Calculated properties

With DFT (r2SCAN), we obtain for a Si-for-Al substitution complexed with a Si-for-Al substitution in alpha-Al2O3 (charge state -2) (remark: such values missed their lab check, which had only other elements) an initial-state shift in Al 2p core-electron binding energy (ΔCEBE) from its perfect-crystal value, for a single atom 3.2 Å from the defect center of -0.85 eV, an initial-state shift in Al 2p core-electron binding energy (ΔCEBE) from its perfect-crystal value, for a single atom 4.2 Å from the defect center of -0.50 eV, an initial-state Al 2p core-level shift (CLS) in binding energy vs. pristine bulk, mean over 3 atoms 4.6 Å from the defect centre of -0.91 eV and an initial-state Al 2p core-level shift (CLS) in binding energy vs. pristine bulk, mean over 2 atoms 5.0 Å from the defect centre of -0.91 eV. Calculations on a Ge-for-N substitution in w-AlN (charge state -1) with DFT (r2SCAN) (remark: such values missed their lab check, which had only other elements) yield an initial-state ΔE_B(Al 2p) w.r.t. perfect crystal (avg. of 3 atoms at r = 2.2 Å from defect center, lower-valued of 2 site types at this r) of -1.06 eV, an initial-state ΔE_B(Al 2p) w.r.t. perfect crystal (one atom at r = 2.2 Å from defect center, higher-valued of 2 site types at this r) of -0.82 eV and an initial-state shift in Al 2p core-electron binding energy (ΔCEBE) from its perfect-crystal value, for a single atom 2.9 Å from the defect center of -0.03 eV. Calculations on a vacancy of O in rhombohedral LaAlO3 (space group R-3c) (charge 0) with DFT (r2SCAN) (remark: such values missed their lab check, which had only other elements) yield an initial-state Al 2p core-level shift (CLS) in binding energy vs. pristine bulk, mean over 2 atoms 1.9 Å from the defect centre of 0.02 eV, an initial-state shift in La 3d core-electron binding energy (ΔCEBE) from its perfect-crystal value, for a single atom 2.5 Å from the defect center of -0.15 eV, an initial-state La 3d core-level shift (CLS) in binding energy vs. pristine bulk, mean over 2 atoms 2.7 Å from the defect centre of -0.24 eV and an initial-state shift in La 3d core-electron binding energy (ΔCEBE) from its perfect-crystal value, for a single atom 2.8 Å from the defect center of -0.27 eV. With DFT (r2SCAN), we obtain for a Si-for-Al substitution in zincblende AlAs (charge state +1) (remark: such values missed their lab check, which had only other elements) an initial-state Al 2p core-level shift (CLS) in binding energy vs. pristine bulk, mean over 11 atoms 4.0 Å from the defect centre of 0.36 eV.